crystal & space group & system & functional & remark & result \\
\hline
MgYAg6 & C2/m & neutral Ag vacancy (next to 8 Ag, 3 Mg and 1 Y), 32-atom cell, from the pure elements & DFT (LDA) & doubtful: it includes the strain energy of another functional's geometry & E_form 1.24 eV \\
Fe2Ni5Pd4 & #12 & - & MACE-MPA-0 (machine-learned potential) & - & formation enthalpy -0.03 eV/atom \\
GdGePd2Si & #63 & - & SevenNet-0 (machine-learned potential) & - & isotropic shear modulus μ (Hill approximation) 28.52 GPa; Young's modulus E in the Hill approximation 79.12 GPa; maximum zone-centre vibrational frequency of the computational cell 329.1 cm⁻¹; GdPd2Si2–GdPd2Ge2 mixing energy (I4/mmm endmembers as reference) -18.19 meV per atom; Poisson's ratio (Hill) 0.387; isotropic aggregate V_P 4.242 km s⁻¹ \\
Co4O8Sr & #166 & neutral vacancy on the Co sublattice (site 2 of 2), 26-atom cell & r2SCAN+rVV10 & - & electronic DOS in a window of about ±0.4 eV centered on the Fermi energy 0.450 states/eV per atom; degree of spin polarisation around E_F -83.97 %; total magnetic moment per cell 7 Bohr magnetons; largest on-site spin moment 0.659 Bohr magnetons \\
AgAuNi4Sn8 & #12 & - & DFT-PBEsol & - & cell volume per atom 19.4 A^3/atom \\
OTi3Zr & #221 & - & DFT-PBEsol & - & electronic DOS in a window of about ±0.4 eV centered on the Fermi energy 0.921 states/eV per atom \\
TiVO4 & Pca21 & - & mBEEF & - & largest on-site spin moment 1.049 Bohr magnetons \\
cesium tetrafluoroantimonate(III) (CsSbF4) & #5 & (100) facet, 15.1 Å film & DFT-HSE06 & - & electron affinity (EA) 1.86 eV \\
Ba11Sr3 & #12 & Ca incorporated on the Sr sublattice (12-fold site), 1 in 6 & AM05 & - & electronic DOS in a window of about ±0.4 eV centered on the Fermi energy 1.336 states/eV per atom \\
HgMg2S4Zn (11-20) surface & #156 & 6.0 Å film & PET-MAD-S 1.6+D3(BJ) (machine-learned potential) & - & surface formation energy 0.64 J/m² \\
silicon disulfide (SiS2) & #5 & Ge incorporated on the Si sublattice (site 1 of 2), 1 in 16 & DFT-HSE06 & - & calculated widest band gap in the vicinity of the Fermi level 3.381 eV; calculated ε(lowest unoccupied) − ε(highest occupied) 3.381 eV \\
L12 Rh3Ta & - & Na incorporated on the Ta sublattice, 1 in 8 & SevenNet-0 (machine-learned potential) & - & substitutional energy 2.46 eV \\
MgScSe2 & P-3m1 & Cl substituting for Se (next to 3 Mg and 3 Sc), 1 in 18 & AM05 & doubtful: it includes the strain energy of another functional's geometry & substitutional energy 1.01 eV \\
β-NOTa & - & P incorporated on the N sublattice, 12.5% P & DFT-HSE06 & - & a 5.060 Å; b-axis lattice constant 5.110 Å; unit-cell edge length c 5.308 Å; avg. dopant–NN distance (4 neighbors) 2.355 Å; relative change in volume per atom 5.829 % \\
C5GeSi4 & #5 & neutral vacancy on the C sublattice (site 3 of 3), 40-atom cell & DFT-r2SCAN & - & maximum host-atom displacement 0.446 Å \\
Al9CoMoNb & #149 & neutral Nb on the Al site (site 1 of 4), 36-atom cell & DFT-PBEsol & - & electronic DOS in a window of about ±0.4 eV centered on the Fermi energy 0.627 states/eV per atom; degree of spin polarisation around E_F -0.94 %; largest on-site spin moment 0.564 Bohr magnetons \\
Hg2MgSSe2 & #36 & - & DFT-r2SCAN & - & formation enthalpy -0.67 eV/atom \\
Ac2CoCuO6 & #12 & neutral vacancy on the Co sublattice, 40-atom cell, from the pure elements & DFT-PBEsol & - & E_form 3.75 eV \\
Al3FeSi2Zr3 (10-10) surface & #189 & 5.7 Å film & DFT-PBEsol & - & work function Φ 3.70 eV \\
Au2Ga2LaZn & #164 & - & r2SCAN+D3(BJ)-ATM & - & cell volume per atom 19.8 A^3/atom \\
Zr3Se2Te4 & P-3m1 & Sn substituting for Zr (next to 6 Te), 1 in 12 & DFT-r2SCAN & doubtful: it includes the strain energy of another functional's geometry & substitutional energy 3.34 eV \\
Ca4Sc4AlZn15 & R3m & - & HISS & doubtful: the average over energy may be far from the value at the Fermi level itself, and can even change the other way & electronic DOS in a window of about ±0.4 eV centered on the Fermi energy 0.362 states/eV per atom \\
GeHf5Sn2Zr & #38 & - & DFT-r2SCAN & - & calculated density 11.25 g/cc; avg. NN distance r_NN 2.837 Å; a 3.807 Å; b-axis lattice constant 13.16 Å; unit-cell edge length c 7.619 Å; average nearest-neighbor distance around Hf (CN = 11) 3.128 Å \\
PdZn7 & #225 & Co incorporated on the Pd sublattice, 1 in 4 & DFT (LDA) & doubtful: it includes the strain energy of another functional's geometry & substitutional energy 0.81 eV \\